First-principles data

CdZn₂O₃ (P3m1), +1.5% biaxial strain parallel to (101̄0)
functional: BEEF-vdW
strain-induced change in total energy: 2.915 meV/atom
average in-plane stress (tensile positive): 2.341 GPa

Ru₅Ga₃ (Cmmm)
functional: PBEsol
average volume per atom: 13.6 Å³ per atom

SC16 gallium(III) arsenide, under biaxial strain of +2.4% in the (001) plane, other dimensions fixed
functional: HSE06
theoretical bandgap: 0.00 eV
lab value: unstrained GaAs (sphalerite, F-43m): band gap = 1.42 eV (298 K)

AsTe2 (R-3m)
functional: r²SCAN+D3(BJ)
enthalpy of formation: 0.11 eV atom⁻¹

Hf₆CN₂ (P3̄1m)
functional: SevenNet-0 (machine-learned potential)
remark: without LO-TO splitting
ω_max(Γ): 534 cm⁻¹

nickel(IV) oxide (P6₃mc)
functional: r²SCAN+D3(BJ)
a: 2.774 Å
ρ: 5.146 g/cm³
mean distance to the closest neighbouring atom: 1.856 Å

Mg₄La₂PtZn (Amm2)
functional: r2SCAN
ρ: 5.496 g/cm³
mean distance to the closest neighbouring atom: 2.836 Å
a: 8.116 Å
lattice constant b: 4.514 Å
cell length c: 10.48 Å
Zn-site bond length averaged over the 9 nearest neighbours: 2.943 Å

FeSi (Pm-3m), -1.5% uniaxial strain along [001]
functional: N12
density of states N(E) averaged over approximately EF ± 0.2 eV: 0.384 states/eV per atom
strain-induced change in total energy: 3.244 meV/atom
longitudinal stress in uniaxial tension (+) or compression (−): -6.200 GPa

MgRu₄Ga₃ (R3̄m)
functional: PET-OMat-S (machine-learned potential)
enthalpy of formation: -0.18 eV atom⁻¹

PtSSe (P3m1), -3% biaxial strain parallel to (0001)
functional: r²SCAN+rVV10
strain-induced change in total energy: 21.62 meV/atom
average in-plane stress (tensile positive): -5.681 GPa

Ru2CoNiAl4 (P4mm)
functional: TM
density of states N(E) averaged over approximately EF ± 0.2 eV: 0.527 states/eV per atom

La₂Ni₃ZnSb₄ (P4̄m2), +1% strain applied along the [110] axis
functional: HSE06
theoretical bandgap: 0.00 eV